Relaxed structures from a DFT study of Pt on Ti's site at the coherent twin boundary through the cations on (111) in TiN (Fm-3m)

They can include metastable forms and reference structures, such as a clean host or a free molecule. Learned potentials proposed many of the starting structures, and made any amorphous part.

A guest at one site (N126PtTi125), relaxed in r2SCAN:
252
Lattice="8.9782 0 0 -4.4891 7.7754 0 0 0 34.3876" pbc="T T T"
Ti 1.499 0.865 1.134
Ti 4.491 0.866 1.145
Ti 7.484 0.866 1.143
Ti -0.001 3.457 1.146
Ti 2.996 3.457 1.145
Ti 5.986 3.456 1.133
Ti -1.496 6.045 1.146
Ti 1.5 6.049 1.119
Ti 4.492 6.049 1.143
N 0.001 1.728 2.361
N 2.993 1.728 2.359
N 5.986 1.73 2.355
N -1.497 4.319 2.355
N 1.497 4.315 2.353
N 4.492 4.319 2.355
N -2.992 6.912 2.361
N -0.004 6.915 2.353
N 2.996 6.914 2.351
Ti 0.005 0.003 3.58
Ti 2.978 0.009 3.585
Ti 1.497 2.574 3.585
Ti 4.492 2.594 3.577
Ti 7.473 2.601 3.572
Ti 0.012 5.19 3.564
Ti 2.988 5.187 3.561
Ti 5.989 5.171 3.572
Ti 1.497 7.77 3.561
N 1.498 0.865 4.825
N 4.487 0.868 4.805
N 7.479 0.871 4.802
N -0.006 3.453 4.807
N 2.995 3.452 4.805
N 5.987 3.456 4.815
N -1.501 6.044 4.807
N 4.494 6.041 4.802
N 1.503 6.051 4.767
Ti 0.013 1.716 6.037
Ti 5.985 1.736 6.022
Ti -1.501 4.317 6.041
Ti 1.491 4.346 5.995
Ti 4.496 4.315 6.022
Ti -2.997 6.928 6.037
Ti 0.021 6.894 5.995
Ti 2.939 6.88 6.002
Ti 2.98 1.721 6.071
N 4.374 7.709 7.129
N -1.485 2.585 7.231
N 4.479 2.586 7.234
N 1.532 2.716 7.179
N -2.992 5.197 7.231
N -0.002 5.183 7.222
N 2.988 5.184 7.22
N -1.371 7.744 7.179
N 1.494 7.771 7.22
Pt 1.18 0.681 8.524
Ti 4.504 0.836 8.524
Ti 7.417 0.845 8.524
Ti 0.033 3.465 8.524
Ti 2.975 3.482 8.524
Ti 5.978 3.452 8.524
Ti 1.482 6.039 8.524
Ti 4.44 6 8.524
Ti -1.472 6.072 8.524
N -1.485 2.585 9.818
N 4.479 2.586 9.815
N -2.992 5.197 9.818
N -0.002 5.183 9.827
N 2.988 5.184 9.828
N 1.494 7.771 9.828
N 1.532 2.716 9.87
N -1.371 7.744 9.87
N 4.374 7.709 9.92
Ti 0.013 1.716 11.011
Ti 2.98 1.721 10.977
Ti 5.985 1.736 11.026
Ti -1.501 4.317 11.008
Ti 4.496 4.315 11.026
Ti -2.997 6.928 11.011
Ti 2.939 6.88 11.046
Ti 1.491 4.346 11.053
Ti 0.021 6.894 11.053
N 1.498 0.865 12.224
N 4.487 0.868 12.243
N 7.479 0.871 12.247
N -0.006 3.453 12.241
N 2.995 3.452 12.243
N 5.987 3.456 12.233
N -1.501 6.044 12.241
N 4.494 6.041 12.247
N 1.503 6.051 12.282
Ti 0.005 0.003 13.468
Ti 2.978 0.009 13.463
Ti 1.497 2.574 13.463
Ti 4.492 2.594 13.472
Ti 7.473 2.601 13.476
Ti 0.012 5.19 13.484
Ti 2.988 5.187 13.487
Ti 5.989 5.171 13.476
Ti 1.497 7.77 13.487
N 0.001 1.728 14.687
N 2.993 1.728 14.69
N 5.986 1.73 14.693
N -1.497 4.319 14.694
N 1.497 4.315 14.696
N 4.492 4.319 14.693
N -2.992 6.912 14.687
N -0.004 6.915 14.696
N 2.996 6.914 14.698
Ti 1.499 0.865 15.915
Ti 4.491 0.866 15.904
Ti 7.484 0.866 15.905
Ti -0.001 3.457 15.903
Ti 2.996 3.457 15.904
Ti 5.986 3.456 15.915
Ti -1.496 6.045 15.903
Ti 1.5 6.049 15.929
Ti 4.492 6.049 15.905
N 0.001 0 17.13
N 2.994 0 17.129
N 5.986 0.003 17.132
N -1.494 2.592 17.131
N 1.497 2.593 17.129
N 4.488 2.591 17.131
N -2.992 5.185 17.131
N 0 5.184 17.131
N 2.996 5.182 17.132
Ti 0 1.728 18.354
Ti 2.994 1.728 18.355
Ti 5.986 1.725 18.351
Ti -1.493 4.322 18.353
Ti 1.497 4.317 18.353
Ti 4.487 4.321 18.351
Ti -2.993 6.911 18.354
Ti -0.002 6.913 18.353
Ti 2.994 6.912 18.354
N 1.497 0.864 19.569
N 4.49 0.864 19.57
N 7.483 0.865 19.57
N 0.001 3.456 19.57
N 2.994 3.457 19.57
N 5.986 3.456 19.567
N -1.496 6.048 19.57
N 1.497 6.048 19.568
N 4.49 6.048 19.57
Ti 0.002 0.001 20.782
Ti 2.994 0 20.782
Ti 5.987 0.001 20.784
Ti -1.495 2.592 20.783
Ti 1.497 2.593 20.782
Ti 4.49 2.592 20.783
Ti -2.992 5.185 20.783
Ti 0.001 5.184 20.784
Ti 2.994 5.184 20.784
N 0.001 1.728 22.019
N 2.993 1.728 22.018
N 5.986 1.728 22.019
N -1.495 4.32 22.018
N 1.497 4.32 22.019
N 4.49 4.32 22.019
N -2.992 6.912 22.019
N 0 6.912 22.019
N 2.994 6.912 22.018
Ti 1.497 0.864 23.236
Ti 4.49 0.864 23.238
Ti 7.482 0.864 23.238
Ti 0.001 3.456 23.237
Ti 2.994 3.457 23.238
Ti 5.986 3.456 23.235
Ti -1.495 6.048 23.237
Ti 1.497 6.048 23.237
Ti 4.489 6.048 23.238
N 0.001 0 24.425
N 2.994 0 24.425
N 5.986 0 24.425
N -1.495 2.592 24.425
N 1.497 2.593 24.425
N 4.49 2.592 24.425
N -2.992 5.184 24.425
N 0.001 5.184 24.425
N 2.994 5.184 24.425
Ti 0.001 1.729 25.718
Ti 2.993 1.728 25.718
Ti 5.986 1.729 25.718
Ti -1.496 4.32 25.718
Ti 1.497 4.32 25.718
Ti 4.49 4.32 25.718
Ti -2.992 6.912 25.718
Ti 0.001 6.912 25.718
Ti 2.994 6.912 25.718
N 0.001 0 27.011
N 2.994 0 27.011
N 5.986 0 27.011
N -1.495 2.592 27.011
N 1.497 2.593 27.011
N 4.49 2.592 27.011
N -2.992 5.184 27.011
N 0.001 5.184 27.011
N 2.994 5.184 27.011
Ti 1.497 0.864 28.2
Ti 4.49 0.864 28.198
Ti 7.482 0.864 28.198
Ti 0.001 3.456 28.199
Ti 2.994 3.457 28.198
Ti 5.986 3.456 28.201
Ti -1.495 6.048 28.199
Ti 1.497 6.048 28.199
Ti 4.489 6.048 28.198
N 0.001 1.728 29.417
N 2.993 1.728 29.418
N 5.986 1.728 29.417
N -1.495 4.32 29.418
N 1.497 4.32 29.417
N 4.49 4.32 29.417
N -2.992 6.912 29.417
N 0 6.912 29.417
N 2.994 6.912 29.418
Ti 0.002 0.001 30.654
Ti 2.994 0 30.654
Ti 5.987 0.001 30.652
Ti -1.495 2.592 30.653
Ti 1.497 2.593 30.654
Ti 4.49 2.592 30.653
Ti -2.992 5.185 30.653
Ti 0.001 5.184 30.652
Ti 2.994 5.184 30.652
N 1.497 0.864 31.867
N 4.49 0.864 31.866
N 7.483 0.865 31.866
N 0.001 3.456 31.866
N 2.994 3.457 31.866
N 5.986 3.456 31.869
N -1.496 6.048 31.866
N 1.497 6.048 31.868
N 4.49 6.048 31.866
Ti 0 1.728 33.082
Ti 2.994 1.728 33.081
Ti 5.986 1.725 33.085
Ti -1.493 4.322 33.083
Ti 1.497 4.317 33.083
Ti 4.487 4.321 33.085
Ti -2.993 6.911 33.082
Ti -0.002 6.913 33.083
Ti 2.994 6.912 33.082
N 0.001 0 34.306
N 2.994 0 34.307
N 5.986 0.003 34.304
N -1.494 2.592 34.305
N 1.497 2.593 34.307
N 4.488 2.591 34.305
N -2.992 5.185 34.305
N 0 5.184 34.305
N 2.996 5.182 34.304

A guest at one site (N126PtTi125), relaxed in r2SCAN:
252
Lattice="8.9782 0 0 -4.4891 7.7754 0 0 0 34.3876" pbc="T T T"
Ti 1.494 0.862 1.14
Ti 4.487 0.861 1.142
Ti 7.478 0.863 1.142
Ti -0.002 3.453 1.142
Ti 2.989 3.455 1.142
Ti 5.981 3.453 1.135
Ti -1.5 6.047 1.142
Ti 1.496 6.048 1.126
Ti 4.486 6.045 1.142
N -0.003 1.727 2.359
N 2.991 1.727 2.358
N 5.987 1.728 2.356
N -1.5 4.318 2.355
N 1.492 4.316 2.355
N 4.49 4.321 2.356
N -2.995 6.91 2.359
N -0.005 6.91 2.355
N 2.991 6.91 2.359
Ti 0.007 0.004 3.576
Ti 2.982 0.003 3.582
Ti -1.496 2.597 3.578
Ti 1.494 2.581 3.582
Ti 4.497 2.596 3.567
Ti -2.988 5.182 3.578
Ti 0.002 5.185 3.568
Ti 2.986 5.177 3.571
Ti 1.487 7.773 3.571
N 1.492 0.861 4.815
N 4.493 0.868 4.809
N 7.478 0.858 4.803
N -0.001 3.452 4.807
N 2.999 3.457 4.809
N 5.988 3.457 4.807
N -1.5 6.049 4.807
N 1.481 6.039 4.783
N 4.483 6.047 4.803
Ti -0.007 1.704 6.042
Ti 3.008 1.737 5.984
Ti 5.995 1.745 6.027
Ti -1.494 4.321 6.019
Ti 1.496 4.346 6.01
Ti 4.509 4.319 6.027
Ti -3.017 6.918 6.042
Ti 0.023 6.898 6.01
Ti 2.969 6.898 6.018
N -1.481 2.586 7.23
N 4.51 2.604 7.216
N 1.455 2.651 7.198
N -2.99 5.2 7.23
N 0.003 5.186 7.223
N 2.996 5.191 7.22
N -1.466 7.71 7.198
N 4.409 7.729 7.174
N 1.504 7.774 7.22
Ti 7.499 0.83 8.524
Ti 4.607 0.853 8.524
Pt 2.051 1.184 8.524
Ti -0.025 3.508 8.524
Ti 6.004 3.466 8.524
Ti 3.042 3.563 8.524
Ti -1.464 6 8.524
Ti 1.508 6.054 8.524
Ti 4.469 6.079 8.524
N -1.481 2.586 9.819
N 4.51 2.604 9.832
N -2.99 5.2 9.819
N 0.003 5.186 9.826
N 2.996 5.191 9.828
N 1.504 7.774 9.828
N 1.455 2.651 9.851
N -1.466 7.71 9.851
N 4.409 7.729 9.874
Ti -0.007 1.704 11.007
Ti 5.995 1.745 11.022
Ti -1.494 4.321 11.03
Ti 1.496 4.346 11.038
Ti 4.509 4.319 11.022
Ti -3.017 6.918 11.007
Ti 0.023 6.898 11.038
Ti 2.969 6.898 11.03
Ti 3.008 1.737 11.064
N 1.492 0.861 12.233
N 4.493 0.868 12.239
N 7.478 0.858 12.246
N -0.001 3.452 12.241
N 2.999 3.457 12.239
N 5.988 3.457 12.241
N -1.5 6.049 12.241
N 4.483 6.047 12.246
N 1.481 6.039 12.265
Ti 0.007 0.004 13.473
Ti 2.982 0.003 13.467
Ti -1.496 2.597 13.47
Ti 1.494 2.581 13.467
Ti 4.497 2.596 13.482
Ti -2.988 5.182 13.47
Ti 0.002 5.185 13.481
Ti 2.986 5.177 13.477
Ti 1.487 7.773 13.477
N -0.003 1.727 14.69
N 2.991 1.727 14.69
N 5.987 1.728 14.692
N -1.5 4.318 14.694
N 1.492 4.316 14.693
N 4.49 4.321 14.692
N -2.995 6.91 14.69
N -0.005 6.91 14.693
N 2.991 6.91 14.689
Ti 1.494 0.862 15.909
Ti 4.487 0.861 15.907
Ti 7.478 0.863 15.906
Ti -0.002 3.453 15.906
Ti 2.989 3.455 15.907
Ti 5.981 3.453 15.913
Ti -1.5 6.047 15.906
Ti 1.496 6.048 15.922
Ti 4.486 6.045 15.906
N 5.983 0.001 17.131
N 1.494 2.59 17.13
N 4.486 2.59 17.13
N 7.48 2.591 17.13
N -0.004 5.181 17.13
N 2.992 5.181 17.131
N 5.984 5.183 17.13
N -1.499 7.774 17.13
N 4.487 7.774 17.129
Ti -0.003 1.727 18.353
Ti 2.992 1.727 18.353
Ti 5.985 1.724 18.351
Ti -1.498 4.319 18.352
Ti 1.494 4.319 18.354
Ti 4.486 4.321 18.351
Ti -2.995 6.909 18.353
Ti -0.002 6.909 18.354
Ti 2.99 6.91 18.351
N 1.495 0.863 19.567
N 4.486 0.863 19.569
N 7.48 0.862 19.569
N -0.002 3.454 19.569
N 2.99 3.454 19.569
N 5.983 3.454 19.567
N -1.499 6.047 19.569
N 1.494 6.046 19.568
N 4.487 6.047 19.569
Ti 1.494 2.589 20.784
Ti 4.487 2.59 20.784
Ti 7.479 2.591 20.783
Ti -0.003 5.182 20.783
Ti 2.99 5.182 20.783
Ti 5.984 5.182 20.783
Ti -1.5 7.775 20.784
Ti 1.493 7.774 20.783
Ti 4.488 7.775 20.782
N -0.003 1.726 22.018
N 2.99 1.727 22.018
N 5.984 1.726 22.019
N -1.499 4.318 22.019
N 1.494 4.319 22.018
N 4.487 4.319 22.019
N -2.996 6.91 22.018
N -0.002 6.91 22.018
N 2.991 6.91 22.019
Ti 1.495 0.863 23.236
Ti 4.486 0.863 23.236
Ti 7.48 0.863 23.237
Ti -0.002 3.454 23.237
Ti 2.991 3.454 23.236
Ti 5.983 3.454 23.236
Ti -1.499 6.047 23.237
Ti 1.494 6.046 23.238
Ti 4.487 6.046 23.237
N 1.494 2.591 24.425
N 4.487 2.591 24.425
N 7.479 2.591 24.425
N -0.002 5.182 24.425
N 2.99 5.182 24.425
N 5.983 5.182 24.425
N -1.498 7.774 24.425
N 1.494 7.774 24.425
N 4.487 7.774 24.425
Ti -0.003 1.727 25.718
Ti 2.99 1.727 25.718
Ti 5.983 1.727 25.718
Ti -1.499 4.318 25.718
Ti 1.494 4.318 25.718
Ti 4.487 4.318 25.718
Ti -2.995 6.91 25.718
Ti -0.002 6.91 25.718
Ti 2.99 6.91 25.718
N 1.494 2.591 27.011
N 4.487 2.591 27.011
N 7.479 2.591 27.011
N -0.002 5.182 27.011
N 2.99 5.182 27.011
N 5.983 5.182 27.011
N -1.498 7.774 27.011
N 1.494 7.774 27.011
N 4.487 7.774 27.011
Ti 1.495 0.863 28.2
Ti 4.486 0.863 28.2
Ti 7.48 0.863 28.199
Ti -0.002 3.454 28.199
Ti 2.991 3.454 28.2
Ti 5.983 3.454 28.2
Ti -1.499 6.047 28.199
Ti 1.494 6.046 28.198
Ti 4.487 6.046 28.199
N -0.003 1.726 29.418
N 2.99 1.727 29.418
N 5.984 1.726 29.417
N -1.499 4.318 29.417
N 1.494 4.319 29.418
N 4.487 4.319 29.417
N -2.996 6.91 29.418
N -0.002 6.91 29.418
N 2.991 6.91 29.417
Ti 1.494 2.589 30.652
Ti 4.487 2.59 30.653
Ti 7.479 2.591 30.653
Ti -0.003 5.182 30.653
Ti 2.99 5.182 30.653
Ti 5.984 5.182 30.653
Ti -1.5 7.775 30.652
Ti 1.493 7.774 30.653
Ti 4.488 7.775 30.654
N 1.495 0.863 31.869
N 4.486 0.863 31.867
N 7.48 0.862 31.867
N -0.002 3.454 31.867
N 2.99 3.454 31.867
N 5.983 3.454 31.869
N -1.499 6.047 31.867
N 1.494 6.046 31.868
N 4.487 6.047 31.867
Ti -0.003 1.727 33.083
Ti 2.992 1.727 33.083
Ti 5.985 1.724 33.085
Ti -1.498 4.319 33.084
Ti 1.494 4.319 33.082
Ti 4.486 4.321 33.085
Ti -2.995 6.909 33.083
Ti -0.002 6.909 33.082
Ti 2.99 6.91 33.085
N 5.983 0.001 34.305
N 1.494 2.59 34.306
N 4.486 2.59 34.306
N 7.48 2.591 34.306
N -0.004 5.181 34.306
N 2.992 5.181 34.305
N 5.984 5.183 34.306
N -1.499 7.774 34.306
N 4.487 7.774 34.307

A guest at one site (N126PtTi125), relaxed in r2SCAN:
252
Lattice="8.9782 0 0 -4.4891 7.7754 0 0 0 34.3876" pbc="T T T"
Ti 1.496 0.864 1.135
Ti 4.49 0.866 1.141
Ti 7.481 0.866 1.141
Ti -0.002 3.456 1.141
Ti 2.995 3.456 1.141
Ti 5.985 3.456 1.131
Ti -1.497 6.046 1.141
Ti 1.496 6.048 1.122
Ti 4.49 6.046 1.141
N 0 1.728 2.358
N 2.992 1.728 2.358
N 5.985 1.731 2.353
N -1.499 4.318 2.353
N 1.496 4.314 2.351
N 4.492 4.318 2.353
N -2.993 6.912 2.358
N -0.005 6.914 2.351
N 2.998 6.914 2.351
Ti 0.009 0.005 3.577
Ti 2.984 0.005 3.577
Ti 1.496 2.582 3.577
Ti 4.495 2.595 3.573
Ti 7.476 2.595 3.573
Ti 0.007 5.187 3.559
Ti 2.986 5.187 3.559
Ti 5.985 5.176 3.573
Ti 1.496 7.768 3.559
N 1.496 0.864 4.805
N 4.491 0.868 4.8
N 7.48 0.868 4.8
N -0.004 3.455 4.8
N 2.997 3.455 4.8
N 5.985 3.456 4.815
N -1.499 6.044 4.8
N 1.496 6.048 4.758
N 4.492 6.044 4.8
Ti 5.985 1.733 6.03
Ti -1.501 4.317 6.03
Ti 4.494 4.317 6.03
Ti 1.496 4.354 5.993
Ti 0.03 6.894 5.993
Ti 2.963 6.894 5.993
Ti 0.028 1.712 6.051
Ti 2.965 1.712 6.051
Ti -2.993 6.943 6.051
N 1.496 2.693 7.143
N -1.408 7.725 7.143
N 4.401 7.725 7.143
N 5.985 0 7.215
N -1.485 2.585 7.225
N 4.477 2.585 7.225
N -2.993 5.197 7.225
N 0 5.184 7.215
N 2.992 5.184 7.215
Ti 4.487 0.836 8.502
Ti 7.484 0.836 8.502
Ti 0.026 3.468 8.502
Ti 2.967 3.468 8.502
Ti 5.985 3.456 8.528
Ti 1.496 6.048 8.523
Ti -1.473 6.064 8.502
Ti 4.466 6.064 8.502
Pt 1.496 0.864 9.025
N -1.485 2.585 9.812
N 4.478 2.585 9.812
N 1.496 2.8 9.838
N -2.993 5.196 9.812
N 0.003 5.185 9.825
N 2.99 5.185 9.825
N -1.316 7.671 9.838
N 4.308 7.671 9.838
N 1.496 7.772 9.825
Ti -0.017 1.738 11.03
Ti 3.01 1.738 11.03
Ti 5.985 1.726 11.011
Ti -1.495 4.321 11.011
Ti 4.487 4.321 11.011
Ti -2.993 6.892 11.03
Ti 1.496 4.354 11.069
Ti 0.03 6.894 11.069
Ti 2.963 6.894 11.069
N 1.496 0.864 12.224
N 4.486 0.875 12.244
N 7.485 0.875 12.244
N -0.008 3.447 12.244
N 3.001 3.447 12.244
N 5.985 3.456 12.23
N -1.508 6.045 12.244
N 4.5 6.045 12.244
N 1.496 6.048 12.273
Ti 0.013 0.007 13.47
Ti 2.98 0.007 13.47
Ti 1.496 2.577 13.47
Ti 4.5 2.598 13.484
Ti 7.471 2.598 13.484
Ti 0.004 5.186 13.486
Ti 2.988 5.186 13.486
Ti 5.985 5.171 13.484
Ti 1.496 7.77 13.486
N 0 1.728 14.693
N 2.993 1.728 14.693
N 5.985 1.73 14.698
N -1.498 4.319 14.698
N 1.496 4.317 14.7
N 4.491 4.319 14.698
N -2.993 6.911 14.693
N -0.003 6.913 14.7
N 2.995 6.913 14.7
Ti 1.496 0.864 15.919
Ti 4.491 0.866 15.908
Ti 7.48 0.866 15.908
Ti -0.003 3.456 15.908
Ti 2.996 3.456 15.908
Ti 5.985 3.456 15.917
Ti -1.498 6.045 15.908
Ti 1.496 6.048 15.929
Ti 4.49 6.045 15.908
N 0 0 17.132
N 2.993 0 17.132
N 5.985 0.001 17.133
N -1.495 2.591 17.134
N 1.496 2.592 17.132
N 4.488 2.591 17.134
N -2.993 5.185 17.134
N -0.001 5.183 17.133
N 2.993 5.183 17.133
Ti 0.001 1.727 18.357
Ti 2.992 1.727 18.357
Ti 5.985 1.725 18.354
Ti -1.494 4.321 18.354
Ti 1.496 4.317 18.354
Ti 4.487 4.321 18.354
Ti -2.993 6.912 18.357
Ti -0.002 6.913 18.354
Ti 2.995 6.913 18.354
N 1.496 0.864 19.572
N 4.489 0.864 19.572
N 7.482 0.864 19.572
N 0 3.456 19.572
N 2.993 3.456 19.572
N 5.985 3.456 19.571
N -1.496 6.047 19.572
N 1.496 6.048 19.57
N 4.489 6.047 19.572
Ti -0.001 0 20.784
Ti 2.993 0 20.784
Ti 5.985 0 20.787
Ti -1.496 2.592 20.786
Ti 1.496 2.593 20.784
Ti 4.489 2.592 20.786
Ti -2.993 5.184 20.786
Ti 0 5.183 20.787
Ti 2.993 5.183 20.787
N 0 1.728 22.02
N 2.993 1.728 22.02
N 5.985 1.728 22.02
N -1.496 4.32 22.02
N 1.496 4.319 22.02
N 4.489 4.32 22.02
N -2.993 6.912 22.02
N -0.001 6.912 22.02
N 2.993 6.912 22.02
Ti 1.496 0.864 23.239
Ti 4.49 0.863 23.239
Ti 7.481 0.863 23.239
Ti 0 3.456 23.239
Ti 2.993 3.456 23.239
Ti 5.985 3.456 23.236
Ti -1.496 6.047 23.239
Ti 1.496 6.048 23.236
Ti 4.488 6.047 23.239
N -0.001 0 24.427
N 2.993 0 24.427
N 5.985 0 24.427
N -1.496 2.592 24.426
N 1.496 2.592 24.427
N 4.489 2.592 24.426
N -2.993 5.184 24.426
N 0 5.184 24.427
N 2.993 5.184 24.427
Ti 0 1.728 25.719
Ti 2.993 1.728 25.719
Ti 5.985 1.728 25.719
Ti -1.497 4.319 25.719
Ti 1.496 4.32 25.719
Ti 4.489 4.319 25.719
Ti -2.993 6.912 25.719
Ti 0 6.911 25.719
Ti 2.993 6.911 25.719
N 0 0 27.012
N 2.993 0 27.012
N 5.985 0 27.011
N -1.496 2.592 27.011
N 1.496 2.592 27.012
N 4.489 2.592 27.011
N -2.993 5.183 27.011
N 0 5.184 27.011
N 2.993 5.184 27.011
Ti 1.496 0.864 28.202
Ti 4.489 0.864 28.198
Ti 7.482 0.864 28.198
Ti 0 3.456 28.198
Ti 2.992 3.456 28.198
Ti 5.985 3.456 28.199
Ti -1.496 6.048 28.198
Ti 1.496 6.048 28.198
Ti 4.489 6.048 28.198
N 0 1.728 29.417
N 2.993 1.728 29.417
N 5.985 1.728 29.417
N -1.497 4.32 29.417
N 1.496 4.319 29.417
N 4.489 4.32 29.417
N -2.993 6.911 29.417
N -0.001 6.912 29.417
N 2.993 6.912 29.417
Ti 0.001 0 30.653
Ti 2.992 0 30.653
Ti 5.985 0 30.652
Ti -1.495 2.591 30.653
Ti 1.496 2.591 30.653
Ti 4.488 2.591 30.653
Ti -2.993 5.185 30.653
Ti 0 5.184 30.652
Ti 2.992 5.184 30.652
N 1.496 0.864 31.867
N 4.489 0.864 31.866
N 7.482 0.864 31.866
N 0 3.456 31.866
N 2.993 3.456 31.866
N 5.985 3.456 31.867
N -1.496 6.047 31.866
N 1.496 6.048 31.868
N 4.489 6.047 31.866
Ti -0.001 1.728 33.081
Ti 2.994 1.728 33.081
Ti 5.985 1.726 33.084
Ti -1.495 4.32 33.084
Ti 1.496 4.317 33.08
Ti 4.488 4.32 33.084
Ti -2.993 6.91 33.081
Ti -0.002 6.913 33.08
Ti 2.995 6.913 33.08
N -0.001 0 34.305
N 2.993 0 34.305
N 5.985 0.002 34.302
N -1.495 2.591 34.303
N 1.496 2.593 34.305
N 4.488 2.591 34.303
N -2.993 5.185 34.303
N -0.002 5.183 34.302
N 2.994 5.183 34.302
